{"formula": "Fe_5 on ML 1T-HfS2", "case": "unreacted with the surface", "xc": "r2SCAN+rVV10", "remark": "this method missed its lab check; the flat form isn't level", "E(heaped or upright) − E(flat-lying) [eV]": 0.45}
{"formula": "4-atom Sn nanocluster on β-Si3N4(10-10) whose surface holds 4.5 NH2 and 4.5 NH per nm²", "case": "unreacted with the surface", "xc": "r2SCAN+rVV10", "remark": "this method missed its lab check; may include a change of the surface itself; the flat form isn't level", "E(heaped or upright) − E(flat-lying) [eV]": -0.12}
{"formula": "6-atom Sb cluster on hydroxylated monoclinic HfO2(-111), with 2.3 terminal OH and 2.3 bridging OH per nm²", "case": "unreacted with the surface", "xc": "r2SCAN+rVV10", "remark": "this method missed its lab check", "E(heaped or upright) − E(flat-lying) [eV]": -1.60}
{"formula": "Au_2 on ML 1T-PtSe2", "case": "unreacted with the surface", "xc": "rev-vdW-DF2", "remark": "the same calculation in r2SCAN+rVV10 missed its lab check", "E(heaped or upright) − E(flat-lying) [eV]": -0.04}
{"formula": "Mg_2 supported on non-terminated Si(100) with a p(2×2) buckled-dimer structure", "case": "unreacted with the surface", "xc": "GGA-PBEsol", "remark": "the same calculation in r2SCAN+rVV10 missed its lab check", "E(heaped or upright) − E(flat-lying) [eV]": 1.35}
{"formula": "6-atom Mn cluster on the Rh(111) surface", "case": "unreacted with the surface", "xc": "RPBE", "remark": "the same calculation in r2SCAN+rVV10 missed its lab check", "E(heaped or upright) − E(flat-lying) [eV]": 1.19}
{"formula": "clean distorted cubic TaN(100) surface with an adsorbed In_5 cluster", "case": "unreacted with the surface", "xc": "GGA-PBEsol", "remark": "the same calculation in r2SCAN+rVV10 missed its lab check; a soft, vacancy-free slab, unlike the real crystal", "E(heaped or upright) − E(flat-lying) [eV]": 0.33}
{"formula": "Co3 cluster adsorbed on clean AlN(10-10)", "case": "unreacted with the surface", "xc": "rev-vdW-DF2", "remark": "the same calculation in r2SCAN+rVV10 missed its lab check", "E(heaped or upright) − E(flat-lying) [eV]": 1.46}
{"formula": "a 3-atom Ag cluster on monolayer MoSe2", "case": "unreacted with the surface", "xc": "GGA-PBEsol", "remark": "the same calculation in r2SCAN+rVV10 missed its lab check; the program warned about an electronic state", "E(heaped or upright) − E(flat-lying) [eV]": -0.27}
{"formula": "a 3-atom Co cluster on α-cristobalite SiO2(101) with 4.9 single silanols per nm²", "case": "unreacted with the surface", "xc": "rev-vdW-DF2", "remark": "the same calculation in r2SCAN+rVV10 missed its lab check; may include a change of the surface itself; rests on an intact structure that is metastable against reacting with the surface", "E(heaped or upright) − E(flat-lying) [eV]": -0.30}
{"formula": "Ni_5 on F-terminated TiN(111), F filling every site of the next N layer", "case": "unreacted with the surface", "xc": "r2SCAN+rVV10", "remark": "this method missed its lab check; a larger cell may hold a lower, longer shape; rests on an intact structure that is metastable against reacting with the surface; an idealized termination; the flat form isn't level", "E(heaped or upright) − E(flat-lying) [eV]": -0.69}
{"formula": "Re5/MoS2 monolayer, freestanding, with 1 in 16 top S atoms vacant", "case": "unreacted with the surface", "xc": "rev-vdW-DF2", "remark": "the same calculation in r2SCAN+rVV10 missed its lab check; rests on an intact structure that is metastable against reacting with the surface; the flat form isn't level", "E(heaped or upright) − E(flat-lying) [eV]": -2.04}